DFT results

Within r2SCAN+rVV10, the Ru/o-Hf₀.₅Zr₀.₅O₂/Ru stack in short circuit ((111)-oriented Pca2_1 film, (0001)-oriented metal) (6 cation planes thick, ordered alloy, hcp Ru strained to fit the film, abrupt single-domain model, polarization counted from cubic fluorite, polarized from bottom to top, with one O vacancy just under cation plane 6 from the bottom (by its place in the cubic fluorite), on a site that is fourfold in the bulk, one per 45 Å², neutral cell) (remark: not checked against measurements; the vacancy moved to another sort of site, and these values are for that one) is found to have a relaxed vacancy–Zr nearest-neighbor distance of 2.33 Å, a relaxed vacancy–Ru nearest-neighbor distance of 2.24 Å, a relaxed vacancy–O nearest-neighbor distance of 2.19 Å and a relaxed vacancy–Hf nearest-neighbor distance of 2.08 Å.
an MFM capacitor at 0 V (ferroelectric: Pca21 ZrO₂ (001), both electrodes: Si-terminated WSi₂ (001)) (8 cation planes thick, tetragonal WSi2 strained to fit the film, abrupt single-domain model, polarization counted from cubic fluorite, polarized from bottom to top, with one O moved from the film's outermost layer into the electrode at the bottom interface, one per 53 Å², neutral cell) was studied in r2SCAN+rVV10 (remark: not checked against measurements), where its relaxed vacancy–Zr nearest-neighbor distance equals 2.37 Å, its relaxed vacancy–W nearest-neighbor distance equals 2.38 Å, its relaxed vacancy–Si nearest-neighbor distance equals 2.22 Å, its relaxed vacancy–O nearest-neighbor distance equals 2.55 Å, its relaxed nearest-neighbour distance from the displaced O to W equals 2.13 Å and its relaxed nearest-neighbour distance from the displaced O to Si equals 1.81 Å.
Within r2SCAN+rVV10, a shorted capacitor of polar (Pca21) Hf0.5Zr0.5O2 (001) between Au(111) electrodes (8 cation planes thick, ordered alloy, fcc Au strained to fit the film, abrupt single-domain model, polarization counted from cubic fluorite, polarized from bottom to top, with one O moved from the film's outermost layer into the electrode at the bottom interface, one per 79 Å², neutral cell) (remark: not checked against measurements; an electrode reconstructed) is found to have a relaxed vacancy–Zr nearest-neighbor distance of 1.98 Å, a relaxed vacancy–O nearest-neighbor distance of 2.29 Å, a relaxed vacancy–Hf nearest-neighbor distance of 2.93 Å, a relaxed vacancy–Au nearest-neighbor distance of 1.81 Å and a relaxed nearest-neighbour distance from the displaced O to Au of 1.98 Å.